WMo2O6 (P42/mnm)
functional: r2SCAN+U
theoretical density: 7.33 g/cm3
signed distance to the hull of all other phases (positive above): -13 meV/atom

Ti₂Rh₅Sn (Pbam, #55)
functional: r2SCAN+rVV10
theoretical density: 10.36 g/cm3
signed distance to the hull of all other phases (positive above): -61 meV/atom
cohesive energy of the solid: 6.10 eV/atom
density of states at the Fermi energy: 0.37 per eV per atom

Ba₅Bi₂O₂ (Pnma, #62)
functional: r2SCAN meta-GGA
theoretical density: 5.81 g/cm3
signed distance to the hull of all other phases (positive above): 29 meV/atom
cohesive energy of the solid: 4.18 eV/atom

CaHf2P3 (P63/mmc)
functional: r2SCAN meta-GGA
theoretical density: 6.77 g/cm3
signed distance to the hull of all other phases (positive above): 24 meV/atom
cohesive energy of the solid: 5.59 eV/atom
density of states at the Fermi energy: 0.34 per eV per atom

SrIr (Cmcm, #63)
functional: r2SCAN meta-GGA
theoretical density: 8.32 g/cm3
signed distance to the hull of all other phases (positive above): 27 meV/atom
cohesive energy of the solid: 4.79 eV/atom
density of states at the Fermi energy: 0.44 per eV per atom

Hf5ZrN4 (C2/m)
functional: r2SCAN meta-GGA
theoretical density: 12.33 g/cm3
signed distance to the hull of all other phases (positive above): 76 meV/atom
cohesive energy of the solid: 7.20 eV/atom
density of states at the Fermi energy: 0.42 per eV per atom

Cu15Mg8Ge8TaTe32 (I-4)
functional: r2SCAN+rVV10
theoretical density: 5.47 g/cm3
signed distance to the hull of all other phases (positive above): 88 meV/atom
cohesive energy of the solid: 3.36 eV/atom
density of states at the Fermi energy: 0.18 per eV per atom

NiAuSn₂ (P-3m1, #164)
functional: DFT-LDA
theoretical density: 10.96 g/cm3
signed distance to the hull of all other phases (positive above): -21 meV/atom
density of states at the Fermi energy: 0.47 per eV per atom

Zr6NiTe2 (P-62m)
functional: r2SCAN meta-GGA
theoretical density: 7.47 g/cm3
signed distance to the hull of all other phases (positive above): -52 meV/atom
cohesive energy of the solid: 5.47 eV/atom
density of states at the Fermi energy: 0.50 per eV per atom

Zr₂TaSi₂ (P4/mbm, #127)
functional: r2SCAN meta-GGA
theoretical density: 7.91 g/cm3
signed distance to the hull of all other phases (positive above): -12 meV/atom
cohesive energy of the solid: 6.60 eV/atom
density of states at the Fermi energy: 0.35 per eV per atom

Y2Zr3Si4 (P21/c)
functional: r2SCAN meta-GGA
theoretical density: 5.15 g/cm3
signed distance to the hull of all other phases (positive above): -27 meV/atom
cohesive energy of the solid: 5.83 eV/atom
density of states at the Fermi energy: 0.61 per eV per atom

Sc₅N₄ (C2/m, #12)
functional: r2SCAN meta-GGA
theoretical density: 4.05 g/cm3
signed distance to the hull of all other phases (positive above): 11 meV/atom
cohesive energy of the solid: 6.31 eV/atom
density of states at the Fermi energy: 0.27 per eV per atom

Pr₅CoSb₂ (Pnma, #62)
functional: r2SCAN+rVV10
theoretical density: 7.08 g/cm3
signed distance to the hull of all other phases (positive above): -4 meV/atom
density of states at the Fermi energy: 0.54 per eV per atom

BaSr₇Bi₁₆O₄₈ (P-31m, #162)
functional: HSE06 hybrid DFT
theoretical density: 6.96 g/cm3
signed distance to the hull of all other phases (positive above): 23 meV/atom

CoSi15N32 (R-3)
functional: r2SCAN meta-GGA
theoretical density: 4.39 g/cm3
signed distance to the hull of all other phases (positive above): 379 meV/atom
cohesive energy of the solid: 5.31 eV/atom

YCBr (C2/m, #12)
functional: rev-vdW-DF2
theoretical density: 4.69 g/cm3
signed distance to the hull of all other phases (positive above): -9 meV/atom
density of states at the Fermi energy: 0.27 per eV per atom